Simulation summary

crystal; space group; functional; result
YPd4Cu3; P4/mmm, tetragonal; r2SCAN meta-GGA; "field gradient Vzz (Y) -1.24 ×10²¹ V/m²; field gradient's asymmetry (Y) 0.00; field gradient Vzz (Pd) 6.27 ×10²¹ V/m²; field gradient's asymmetry (Pd) 0.88; quadrupole coupling size (Pd) 100 MHz; highest NQR line (Pd) 27.0 MHz"
Sc4ZrCo; C2/m, monoclinic; r2SCAN meta-GGA; "field gradient Vzz (Zr) 5.31 ×10²¹ V/m²; field gradient's asymmetry (Zr) 0.30; quadrupole coupling size (Zr) 22.6 MHz; highest NQR line (Zr) 6.67 MHz; field gradient Vzz (Co) -3.04 ×10²¹ V/m²; field gradient's asymmetry (Co) 0.26"
Ba4Fe2PtO10; Cmce, orthorhombic; r2SCAN+U; "field gradient Vzz (Fe) -2.51 ×10²¹ V/m²; field gradient's asymmetry (Fe) 0.21"
BaAgAuZn; R3m; r2SCAN meta-GGA; "field gradient Vzz (Zn) 7.40 ×10²¹ V/m²; field gradient's asymmetry (Zn) 0.00; quadrupole coupling size (Zn) 21.8 MHz; highest NQR line (Zn) 6.55 MHz"
Mg3RhAl3Ge2; P-62m, hexagonal; r2SCAN meta-GGA; "field gradient Vzz (Al) 1.32 ×10²¹ V/m²; field gradient's asymmetry (Al) 0.65; quadrupole coupling size (Al) 4.68 MHz; highest NQR line (Al) 1.31 MHz"
VPO4; Cc; r2SCAN+U; "field gradient Vzz (V) -5.96 ×10²¹ V/m²; field gradient's asymmetry (V) 0.97; quadrupole coupling size (V) 7.50 MHz; highest NQR line (V) 1.44 MHz; field gradient Vzz (P) 2.03 ×10²¹ V/m²; field gradient's asymmetry (P) 0.34"
Na2CaZrSe4; P2/m, monoclinic; r2SCAN+rVV10; "field gradient Vzz (Ca) 0.72 ×10²¹ V/m²; field gradient's asymmetry (Ca) 0.76; quadrupole coupling size (Ca) 0.714 MHz; highest NQR line (Ca) 0.144 MHz; field gradient Vzz (Zr) -6.19 ×10²¹ V/m²; field gradient's asymmetry (Zr) 0.09"
Ba3Rh4Sn16; I4/mmm, tetragonal; r2SCAN meta-GGA; "field gradient Vzz (Rh) 1.89 ×10²¹ V/m²; field gradient's asymmetry (Rh) 0.44"
BaSr4Cu2N4; P4/ncc, tetragonal; r2SCAN meta-GGA; "field gradient Vzz (N) -1.94 ×10²¹ V/m²; field gradient's asymmetry (N) 0.53; quadrupole coupling size (N) 0.958 MHz; highest NQR line (N) 0.847 MHz"
C4H4O6Pb; P212121, orthorhombic; r2SCAN+rVV10; "field gradient Vzz (Pb) 7.43 ×10²¹ V/m²; field gradient's asymmetry (Pb) 0.78"
RbMnRuAs2; I-4m2, tetragonal; r2SCAN meta-GGA; "field gradient Vzz (Rb) -4.07 ×10²¹ V/m²; field gradient's asymmetry (Rb) 0.00; quadrupole coupling size (Rb) 13.2 MHz; highest NQR line (Rb) 6.58 MHz; field gradient Vzz (Mn) 4.47 ×10²¹ V/m²; field gradient's asymmetry (Mn) 0.00"
Hf2NiC; Cmcm, orthorhombic; r2SCAN meta-GGA; "field gradient Vzz (Ni) -9.70 ×10²¹ V/m²; field gradient's asymmetry (Ni) 0.77; quadrupole coupling size (Ni) 38.0 MHz; highest NQR line (Ni) 20.8 MHz; field gradient Vzz (C) -0.96 ×10²¹ V/m²; field gradient's asymmetry (C) 0.05"
K2V(CO3)(PO4); P21/m, monoclinic; r2SCAN+U; "field gradient Vzz (K) 1.84 ×10²¹ V/m²; field gradient's asymmetry (K) 0.41; quadrupole coupling size (K) 2.69 MHz; highest NQR line (K) 1.38 MHz; field gradient Vzz (V) -7.29 ×10²¹ V/m²; field gradient's asymmetry (V) 0.41"
Ba6Ca3Mg; P21/m, monoclinic; r2SCAN meta-GGA; "field gradient Vzz (Mg) -0.33 ×10²¹ V/m²; field gradient's asymmetry (Mg) 0.07; quadrupole coupling size (Mg) 1.60 MHz; highest NQR line (Mg) 0.479 MHz"
AcHCl2; P21/m, monoclinic; r2SCAN meta-GGA; "field gradient Vzz (Ac) 12.5 ×10²¹ V/m²; field gradient's asymmetry (Ac) 0.42; field gradient Vzz (H) -0.28 ×10²¹ V/m²; field gradient's asymmetry (H) 0.20; quadrupole coupling size (H) 0.019 MHz; highest NQR line (H) 0.015 MHz"
MgZr; P-3m1, trigonal; r2SCAN meta-GGA; "field gradient Vzz (Mg) -1.18 ×10²¹ V/m²; field gradient's asymmetry (Mg) 0.00; quadrupole coupling size (Mg) 5.70 MHz; highest NQR line (Mg) 1.71 MHz; field gradient Vzz (Zr) 4.64 ×10²¹ V/m²; field gradient's asymmetry (Zr) 0.00"
RbLiBa2I6; R3; r2SCAN+rVV10; "field gradient Vzz (Rb) 1.32 ×10²¹ V/m²; field gradient's asymmetry (Rb) 0.00; quadrupole coupling size (Rb) 4.28 MHz; highest NQR line (Rb) 2.14 MHz; field gradient Vzz (Li) 0.00 ×10²¹ V/m²"
ScRuRhSi2; I-4m2, tetragonal; r2SCAN meta-GGA; "field gradient Vzz (Sc) -2.82 ×10²¹ V/m²; field gradient's asymmetry (Sc) 0.00; quadrupole coupling size (Sc) 15.0 MHz; highest NQR line (Sc) 3.21 MHz; field gradient Vzz (Ru) 2.60 ×10²¹ V/m²; field gradient's asymmetry (Ru) 0.00"
RbKS; Pnma, orthorhombic; r2SCAN+rVV10; "field gradient Vzz (Rb) 2.95 ×10²¹ V/m²; field gradient's asymmetry (Rb) 0.20; quadrupole coupling size (Rb) 9.52 MHz; highest NQR line (Rb) 4.79 MHz; field gradient Vzz (K) -1.13 ×10²¹ V/m²; field gradient's asymmetry (K) 0.69"
CaMn2F6; P42/mnm, tetragonal; r2SCAN+U; "field gradient Vzz (Ca) 2.57 ×10²¹ V/m²; field gradient's asymmetry (Ca) 0.14; quadrupole coupling size (Ca) 2.53 MHz; highest NQR line (Ca) 0.542 MHz; field gradient Vzz (Mn) 2.51 ×10²¹ V/m²; field gradient's asymmetry (Mn) 0.21"
CrNi14Si; P4/mmm; r2SCAN meta-GGA; "field gradient Vzz (Cr) -0.44 ×10²¹ V/m²; field gradient's asymmetry (Cr) 0.00; quadrupole coupling size (Cr) 1.61 MHz; highest NQR line (Cr) 0.806 MHz; field gradient Vzz (Si) -0.21 ×10²¹ V/m²; field gradient's asymmetry (Si) 0.00"
Ca4Mg4Fe3H22; P-43m; r2SCAN meta-GGA; "field gradient Vzz (Ca) 0.46 ×10²¹ V/m²; field gradient's asymmetry (Ca) 0.00; quadrupole coupling size (Ca) 0.457 MHz; highest NQR line (Ca) 0.098 MHz; field gradient Vzz (Mg) -0.93 ×10²¹ V/m²; field gradient's asymmetry (Mg) 0.00"
Cu2ScGaO4; P-3m1; r2SCAN meta-GGA; "field gradient Vzz (Cu) -8.21 ×10²¹ V/m²; field gradient's asymmetry (Cu) 0.00; quadrupole coupling size (Cu) 43.7 MHz; highest NQR line (Cu) 21.8 MHz; field gradient Vzz (Sc) 2.29 ×10²¹ V/m²; field gradient's asymmetry (Sc) 0.00"
Ni3Zn2Ga2; R-3m, rhombohedral; r2SCAN meta-GGA; "field gradient Vzz (Zn) -4.25 ×10²¹ V/m²; field gradient's asymmetry (Zn) 0.00; quadrupole coupling size (Zn) 12.5 MHz; highest NQR line (Zn) 3.76 MHz; field gradient Vzz (Ga) 7.65 ×10²¹ V/m²; field gradient's asymmetry (Ga) 0.00"